DFT results

AlPOSe3 [P1] was studied in r2SCAN+D3(BJ), where its formation enthalpy equals -0.96 eV/atom.
Sr2RuAgN [P4/mmm] was studied in PET-OMAD-S (machine-learned potential), where its K<sub>0</sub> equals 69 GPa.
Lu<sub>3</sub>CuO<sub>6</sub> [#2] was studied in r2SCAN+rVV10, where its mean atomic volume equals 12.1 Å³/atom.
KNaIn<sub>2</sub>Si<sub>2</sub> [#99] was studied in LDA (remark: doubtful), where its N(E) within ~0.2 eV of E<sub>F</sub> equals 0.166 states/eV per atom.
Au<sub>2</sub>AgCuIn<sub>2</sub> [#5] was studied in MACE-MPA-0 (machine-learned potential), where its Voigt–Reuss–Hill shear modulus equals 15.32 GPa, its E<sub>Hill</sub> equals 43.20 GPa, its Poisson's ratio ν<sub>H</sub> in the Hill approximation equals 0.410, its polycrystalline longitudinal sound velocity equals 2.961 km/s, its shear sound speed (polycrystalline) equals 1.157 km/s and its Debye temperature (elastic) equals 145.8 K.
K<sub>3</sub>Na<sub>6</sub>As<sub>2</sub>P [#71] (+1.5% (010) biaxial strain) was studied in r2SCAN, where its calculated smallest direct gap equals 1.221 eV.
ZrAg<sub>4</sub> [#87] was studied in r2SCAN+SOC, where its calculated VBM–CBM gap equals 0.00 eV.
Within r2SCAN+SOC, SrCaLa<sub>4</sub>In<sub>2</sub>N<sub>2</sub> [#139] (+2.4% [110] uniaxial strain) is found to have a N(E) within ~0.2 eV of E<sub>F</sub> of 0.383 states/eV per atom, a strain energy E<sub>s</sub> of 4.646 meV per atom and an axial stress under uniaxial loading (tensile positive) of 2.285 GPa.
TiRuCu4 [F-43m] was studied in r2SCAN+rVV10, where its N(E) within ~0.2 eV of E<sub>F</sub> equals 0.980 states/eV per atom.
ZnAlGaSe3Te [P1] was studied in PBEsol, where its K<sub>0</sub> equals 40 GPa.
Within r2SCAN, SrMgSn<sub>3</sub> [#119] (remark: without LO-TO splitting) is found to have an ω<sub>max</sub>(Γ) of 186 cm⁻¹.
GaSiSb [#164] was studied in LDA (remark: without LO-TO splitting), where its ω<sub>max</sub>(Γ) equals 412 cm⁻¹.